Formula	Space group	Case	Method	Remark	Result
cubic (zinc-blende) ZnS(110) with a 1:1 H₂S:top-layer Zn ratio, one third of the H₂S split to SH + H	-	O atom (bonded to S and Zn of the surface) of reacted O3 (split into HO2 (with H from the slab, on S) and HOS (with SH from the slab, on Zn)), at a coverage of 0.82/nm²	HSE06 ΔSCF on r²SCAN+rVV10 geometries	its lab check passed, but had no case like this; the surface is metastable, as it has a lower form; other products may be lower	O 1s BE (vs. E_vac of the adsorbate-free surface, one-point calibration to experiment) 537.58 eV
bcc W(110) / Mo-terminated A15 Mo3Si(001) junction	-	bottom layer named first, 20:6 surface-cell coincidence, residual strain ≤ 1.7%, close-packed rows at 10° to those of the preceding crystal	r²SCAN	an idealized interface; a layer is distorted or partly rebuilt; a lower structure may exist	minimum W-Si interatomic distance, lower W to upper Mo₃Si 2.52 angstrom; minimum W-Mo interatomic distance, lower W to upper Mo₃Si 2.55 angstrom
Cu	Fm-3m, #225	gold impurity atom on the (100) facet, non-reconstructed (9 -1 1) slab, steps ∥ [011], 11.4 Å terraces, 7.6 Å of step per Au atom, E = 0 for Au occupying a first-layer Cu lattice site at the terrace center	r²SCAN+rVV10 on rescaled PBEsol geometries	not checked against measurements	E_site (solute replacing Cu at the step edge) -0.04 eV; site energy for substitution of a top-layer Cu atom at the foot of the step 0.10 eV; relative energy of the step-bound adatom configuration (additional Cu atom taken at the bulk energy per atom) 0.18 eV; energy of the terrace adatom site, with the extra Cu atom at its bulk chemical potential 0.59 eV
amorphous multicomponent oxide with In, Ga and Zn cations in a mole ratio of 10:1:1	-	O atom (bonded to 2 In and 1 Ga; 2.75 Å from the defect) at interstitial H (charge -1; as H on metal; nearest metals In at 1.7 Å, Zn at 2.2 Å, Ga at 3.0 Å, In at 3.1 Å and In at 3.5 Å)	HSE06 on r²SCAN geometries	such values missed their lab check; a learned potential made the glass; usually not the lowest form at this charge; includes a lasting rearrangement of the glass	¹⁷O quadrupole coupling C_Q (eQV_zz/h) 5.10 MHz
the reaction CH3C(CH3)NCH* → CH3C(CH2)NCH* + H* on Ni/Si-terminated NiSi(010) (axes b < a < c)	-	-	harmonic transition-state theory on rev-vdW-DF2	this method missed its lab check on barriers	log10(kf/s⁻¹) at 200 °C 5.4; log10(kf/s⁻¹) at 300 °C 6.8; log10(kf/s⁻¹) at 400 °C 7.8; log10 kb (s⁻¹ per site, unit coverages) at 300 °C 4.2
−3.0% biaxially strained Si(001)-2×1 with H termination	-	neutral N atom on Si's site, in-plane supercell area of 2.22 nm²	r²SCAN+rVV10	-	mean length of the N atom's bonds to the host (in the ninth atomic layer) 1.83 Å; mean length of the N atom's bonds to the host (in the top atomic layer, without that site's H) 1.80 Å
gas-phase proton-transfer reaction WH(O)Cl₃ + H₂ → WH₂(O)Cl₂ + HCl	-	-	ωB97M-V//ωB97X-D3(BJ)	this method missed its lab check on transition metals' reaction enthalpies	enthalpy change of the reaction at 298 K 51.8 kJ mol⁻¹; Gibbs free energy of reaction at 100 °C and 1 bar 41.3 kJ mol⁻¹; Gibbs free energy of reaction at 200 °C and 1 bar 38.7 kJ mol⁻¹; Gibbs free energy of reaction at 300 °C and 1 bar 36.4 kJ mol⁻¹; Gibbs free energy of reaction at 400 °C and 1 bar 34.2 kJ mol⁻¹
pristine Mo(110)	-	band of the umbrella of CH3 bonded to Si (one mode per cell) at the reacting site before the step Cl* + SiMe3* → SiMe3Cl (earlier: SiMe3Cl dissociates at its bond to Cl), in-plane cell area of 1.1 nm²	r²SCAN+rVV10	such values missed their lab check in r2SCAN+rVV10	harm. freq. 1240 cm^-1; harmonic frequency with H replaced by D 968 cm^-1
cubic Y₂O₃	Ia-3, #206	substitutional vanadium impurity at the Y site, 6-fold O-coordinated Y site, mean distance 2.28 Å, total magnetic moment 2 μB for q = 0 and 3 μB for q = -1	r²SCAN	such energies were too low in their lab check	vertical optical emission energy, conduction band to defect, charge 0 before capture 0.09 eV; vertical excitation energy from the defect level to the CBM, initial charge state -1 2.40 eV
H_i defect in amorphous In-Ga-Mg oxide, cation ratio In:Ga:Mg = 1:1:1	-	mean across sites	HSE06	a learned potential made the glass; not checked against measurements; in r2SCAN it would probably ionise first at some sites	minimum single-hop migration barrier of H among metal sites, q = -1 0.87 eV
O2 adsorbed on Rh(211) precovered with 7.5 O per nm²	-	1.07 nm² cell	r²SCAN+rVV10//rev-vdW-DF2	the same calculation in rev-vdW-DF2 missed its lab check on clean surfaces; an adsorbed state may be short-lived; it may split as it lands; the slab's lower magnetic state isn't used	weakening of adsorption relative to the clean surface (positive if weaker) 0.99 eV
amorphous multicomponent oxide with In, Ga and Zn cations in a mole ratio of 2:3:1	-	O atom (bonded to 2 Ga; 3.30 Å from the defect) at an O vacancy holding one H (charge -1; as H on metal; the missing O was bonded to 2 In, 1 Ga and 1 Zn; nearest metals In at 1.7 Å, Zn at 2.2 Å, Ga at 2.3 Å, In at 3.1 Å and Ga at 3.4 Å)	LAK on r²SCAN geometries	such values missed their lab check; a learned potential made the glass; it may ionize in a larger cell; metals trap two of the electrons, and in HSE06 such forms are almost never as stable as charge +1	¹⁷O quadrupole coupling C_Q (eQV_zz/h) -5.01 MHz
amorphous In-Ga-O with In:Ga = 1:1	-	In atom (with a share of the trapped electrons; neighbours O at 2.15, 2.15, 2.16 and 2.32 Å; nearest metal Ga at 2.96 Å; 1.74 Å from the defect) at an O vacancy (charge 0; the missing O was bonded to 3 In and 1 Ga; nearest metals In at 1.7 Å, Ga at 1.8 Å, In at 2.2 Å, In at 2.6 Å and Ga at 3.0 Å)	r²SCAN	a learned potential made the glass	defect-induced increase in the s-electron population of the atom's sphere 0.12
a-Al₂O₃ functionalized with OH at 7.2 groups/nm²	-	Si atom (in a molecule with no bond to the surface; bonded to 3 H and N; one of 3 alike) of intact adsorbed trisilylamine, at a coverage of 0.90/nm²	r²SCAN ΔSCF on r²SCAN+rVV10 geometries	not checked against measurements; one small patch, and a learned potential made the glass; the surface is metastable, as it has a lower form	Si 2p3/2 core-level shift with respect to gaseous SiH₃(NSi₂H₆) (its Si bound to 3 H and N) -1.31 eV; initial-state component of the Si 2p3/2 core-level binding energy shift, referenced to Si bonded to 3 H and N in isolated gas-phase SiH₃(NSi₂H₆) -0.33 eV; final-state effect on the silicon 2p3/2 binding-energy shift relative to silicon bonded to 3 H and N in gas-phase SiH₃(NSi₂H₆) -0.98 eV
ZnF₂ (110) with one ZnF₂ unit added	-	ligand transfer F* + SiHCl(CH3)2 → Cl* + SiHF(CH3)2, which hands Cl to the added Zn atom (originally bonded to 5 F), surface area of 1.65 nm² per cell	transition-state theory on r²SCAN+rVV10	this method missed its lab check on barriers; the products lie above the transition state	log10 k_ads→TS (s⁻¹) at 150 °C, adsorbed state as reactant 6.9; log10 k_ads→TS (s⁻¹) at 250 °C, adsorbed state as reactant 8.0; log10 k_ads→TS (s⁻¹) at 350 °C, adsorbed state as reactant 8.8
abstraction saddle point of the gas-phase reaction SnCl₄ + SiCl₃ → SnCl₃ + SiCl₄	-	on the S = 1/2 spin surface	ωB97X-D3(BJ)	-	modulus of the imaginary frequency ω‡ 318 cm^-1; net charge of the first reactant fragment from Hirshfeld population analysis -0.04 e; net spin population on the first reactant fragment 0.38
Re	P63/mmc	O migration by the interstitial mechanism	RPBE on rescaled r²SCAN geometries	the same calculation in r2SCAN missed its lab check on diffusivities; reaching this path from the most stable site may cost more	Em along [001] (no ZPE) 1.07 eV; migration energy Em along [001] including r2SCAN ZPE 1.03 eV
N at the Σ7 (321)[-111] symmetric tilt grain boundary in fcc Ir	-	interstitial, 1.21 solute atoms per nm²	r²SCAN + Landauer transport	this method missed its lab check on pure metals' clean boundaries; may not be converged	additional specific resistance due to the solute -0.031 fΩ m²; RA 0.724 fΩ m²; average probability of electron reflection 59.2 %; G/A (Landauer) 0.8172 ×10¹⁵ S/m²
intermediate of the gas-phase reaction Ru(C2H5)Cp(CO)2 + Si(OH)3(Si(OH)3) → Ru(Si(OH)3)(C2H5)(CO)2 + Si(OH)3(cyclo[CHCHCHCHCH])	-	singlet, whose only reacting bonds are the old Ru-C and the new Ru-Si; second reactant: a molecular model of an oxygen vacancy, which is an Si-Si bond; surface modeled: silica	r²SCAN-D4//ωB97X-D3(BJ)	not checked against measurements	enthalpy minus the summed enthalpies of the isolated reactants, all at 298 K 94.2 kJ mol⁻¹
one Si atom on free-standing monolayer H-phase WSe₂ with the closest cross-face pair of Se vacancies	-	-	r²SCAN+rVV10	barely checked against measurements	adsorption energy E_ads at the most favourable site (referenced to the free atom, positive means bound) 4.21 eV; deepest-site energy with respect to the adsorbed atom on the undefected layer -3.00 eV
monoclinic HfO₂	P2₁/c, #14	substitutional Ca impurity at the Hf site complexed with a substitutional F impurity at the O site, charge 0, spin 1/2, on the O site with 3 Hf at a mean 2.08 Å, about C1 symmetry, nucleus: O with 1 O at 2.13 Å and 4 Hf at 2.21 to 2.34 Å, 2.13 Å from the atom with the most spin	r²SCAN on HSE06 geometries	this charge is never the stable one; in a test radical the isotropic part was over 25% off the all-electron value	isotropic hyperfine interaction with the oxygen-17 nucleus -84.2 MHz; anisotropic ¹⁷O hyperfine coupling constant b (A∥ = a + 2b) -57.9 MHz
Si2N2O	Cmc21	B on Si's site next to P on Si's site, charge +1, spin 1/2, about C1 symmetry, nucleus: N with 1 B at 1.66 Å and 2 Si at 1.81 to 1.82 Å, with the most spin	HSE06	not fully relaxed	¹⁴N isotropic hyperfine coupling constant 31.6 MHz; axial part b of the ¹⁴N hyperfine interaction (A∥ = a_iso + 2b) 38.6 MHz; ¹⁴N NQCC 3.91 MHz; electric field gradient asymmetry parameter 0.14; Voronoi spin population of the atom 0.808 electrons; s contribution to the site's PAW-sphere spin magnetisation 0.021 electrons
Nb6 cluster adsorbed on the bare TiN(111) surface with Ti termination	-	lowest-energy 3D or upright configuration	PBEsol	the slab's magnetism may be an artefact	shortest Nb-Nb internuclear distance in the cluster 2.40 angstrom; distance to the nearest surface Ti atom 2.42 angstrom; sum of the Bader charges of the cluster atoms -1.94 e; sum of the Hirshfeld spin moments of the cluster atoms 0.0 μ_B; E_adh (vs. isolated cluster at its as-adsorbed geometry, positive if bound) 18.53 eV
amorphous multicomponent oxide with In, Ga and Zn cations in a mole ratio of 3:2:1	-	In atom (neighbours O at 2.08, 2.12, 2.12, 2.23 and 2.31 Å; nearest metal Ga at 3.03 Å; 2.24 Å from the defect) at an O vacancy (charge +2; the missing O was bonded to 1 In, 1 Ga and 1 Zn; nearest metals In at 2.2 Å, Ga at 2.5 Å, Zn at 2.7 Å, Zn at 2.7 Å and In at 3.5 Å)	LAK on r²SCAN geometries	such values missed their lab check, which had only other elements; a learned potential made the glass	C_Q(¹¹⁵In) -246 MHz; quadrupolar asymmetry parameter ηQ 0.40
ZnO (space group P63mc) doped with 1.2×10²¹ cm⁻³ V (2.78% of the Zn sublattice)	-	regularly spaced neutral dopants, constrained to the pristine r2SCAN cell, no SO coupling	LAK on r²SCAN geometries	not checked against measurements	Fermi energy measured from the bottom of the conduction band 1.140 eV
C₂H₆ adsorbed on monolayer WS₂ (freestanding)	-	undissociated, 0.72 molecules/nm²	RPBE-D3//r²SCAN+rVV10	not checked against measurements	adsorption energy (negative if bound) -0.25 eV
Ti3SiC2	P63/mmc	Bi on C's site	RPBE on r²SCAN geometries	not checked against measurements	dissolution energy of Bi with bulk Bi and diamond as reference states 8.26 eV
gaseous ZnCl(OtBu)	-	name: (tert-butoxo)chlorozinc	G0W0@ωB97X-D3(BJ)//ωB97X-D3(BJ)	not checked against measurements	EB of occupied level 2 (numbered from the HOMO, degenerate levels grouped) 10.5 eV; EB of occupied level 3 (numbered from the HOMO, degenerate levels grouped) 11.7 eV; EB of occupied level 4 (numbered from the HOMO, degenerate levels grouped) 12.6 eV; EB of occupied level 5 (numbered from the HOMO, degenerate levels grouped) 12.6 eV; EB of occupied level 6 (numbered from the HOMO, degenerate levels grouped) 13.0 eV; EB of occupied level 7 (numbered from the HOMO, degenerate levels grouped) 13.3 eV
amorphous InGaZnO₄ capped with amorphous SiO₂	-	Ga atom (bonded to 3 O at 1.85 to 1.94 Å and 2 Zn at 2.74 to 2.79 Å; 1.6 Å from the defect's centre; 2.8 Å into the amorphous InGaZnO4 from the interface) at an O vacancy (charge 0; 2.2 Å into the amorphous InGaZnO4 from the interface) in a stack	r²SCAN ΔSCF on HSE06 geometries	atoms' shifts narrowly missed their lab check; one small model of the interface	ΔEB(Ga 2p) relative to the same atom in the defect-free system 0.01 eV
a bilayer of PtSSe (S-Pt-Se from the bottom) on PtSe2 in AbC BcA stacking	-	sites lettered from the bottom, anions in capitals, strained to a common lattice	optB86b-vdW	not checked against measurements; sensitive to the choice of valence shells	relative energy with respect to AbC AbC stacking 67.95 meV per unit cell; d_int (distance between the layers' facing atomic planes) 2.988 angstrom
TaN/o-Hf₀.₅Zr₀.₅O₂/TaN stack in short circuit ((001)-oriented Pca2_1 film, Ta-terminated (111) electrodes)	-	ordered-alloy film 8 cation planes thick, rock-salt TaN strained to match it, abrupt single-domain model, polarization from the cubic fluorite reference, 1/2 fewer O per outermost cation at the top interface, P pointing away from the top interface	RPBE on r²SCAN+rVV10 geometries	not checked against measurements; an electrode reconstructed; an electrode reconstructed in the reference capacitor; includes any change in the interface's reconstruction	uncorrected energy cost of removing oxygen from the stoichiometric interface, with O₂ at 0 K as reference 4.31 eV per O removed
Ag	Fm-3m, #225	self-supporting film (orientation (111), thickness 1.19 nm), 5 atomic layers thick, top surface covered by an ordered nitrogen overlayer at 6.9 atoms nm⁻², T = 300 K, current ∥ [1-21]	RPBE on rescaled r²SCAN geometries	not checked against measurements; functionals differ widely on its moments	ballistic electrical conductance per unit width with a rigid -0.2 eV shift of the Fermi level 9.41 G₀/nm; ballistic electrical conductance per unit width with a rigid -0.1 eV shift of the Fermi level 8.82 G₀/nm; ballistic electrical conductance per unit width with a rigid +0.1 eV shift of the Fermi level 8.85 G₀/nm; ballistic electrical conductance per unit width with a rigid +0.2 eV shift of the Fermi level 8.37 G₀/nm